Computed values

[revPBE] SnWS2Se2 (No. 156), neutral V_Se (next to 3 W), 24-atom cell, μi = μi(pure element) (remark: doubtful: it includes the strain energy of another functional's geometry): ΔEf = 3.25 eV
[GGA-PBEsol] Zn4Se2STe (No. 6), neutral Te_Se (site 1 of 2), 32-atom cell, μi = μi(pure element): ΔEf = 0.62 eV
[LDA] LiSbBr4 (No. 166), neutral Sb_Li, 24-atom cell, μi = μi(pure element) (remark: doubtful: it includes the strain energy of another functional's geometry): ΔEf = 0.80 eV
[GGA-PBE] Ta3HfC4 (No. 166), neutral H_i, +3% biaxial (111) strain, 32-atom supercell, elemental reference states: ΔEf = 1.41 eV